compound & space group & system & functional & remark & result \\
\hline
Au4In3Sn2Sb & P3m1 & neutral Sn-on-Au antisite (next to 1 Au, 1 In and 6 Sn), 30-atom cell, from the pure elements & MACE-MPA-0 (machine-learned potential) & - & defect formation energy 0.66 eV \\
TiNb$_{5}$Al$_{2}$C$_{4}$ & P-3m1, #164 & neutral Ti$_{Al}$ center, 48-atom cell, μ$_{i}$ = μ$_{i}$(pure element) & r²SCAN & - & defect formation energy 0.96 eV \\
AlB3P2As2 & P3m1 & S substituting for P (site 1 of 2), 1 in 8 & TPSS & - & density of states within about 0.4 eV of the Fermi level 0.164 states/eV per atom \\
HfS$_{2}$Cl$_{2}$ & - & I$_{Cl}$ center in a sheet, substitution level 1/12 & HSE03 & - & electron affinity 4.05 eV \\
chalcopyrite zinc tin diphosphide & I-42d, #122 & Co$_{Sn}$ center, substitution level 1/8 & HSE06 & - & calculated gap between filled and empty levels 0.000 eV; net spin moment of the cell 1 μB; largest spin moment on one atom 1.761 μB \\
BaYCuTe3 & Cmcm & Sb substituting for Te (6-fold site), 1 in 18 & r²SCAN & - & lattice constant a 4.420 Å; lattice constant b 14.96 Å; lattice constant c 11.44 Å; mean distance from the doped site to its nearest neighbour 2.584 Å; change in volume per atom -0.185 % \\
Zr$_{2}$NbPt$_{9}$ & P4/mmm, #123 & neutral Nb$_{Pt}$ center (site 4 of 4), 24-atom simulation cell & HSE03 & doubtful: the average over energy may be far from the value at the Fermi level itself, and can even change the other way & density of states within about 0.4 eV of the Fermi level 0.319 states/eV per atom \\
MgLa2FeSe3S3 & R3 & - & PBEsol+DMFT & - & largest lasting moment of a d shell in the paramagnet 1.599 μB; largest instantaneous moment of a d shell 2.085 μB; mass enhancement of the quasiparticles 2.982 \\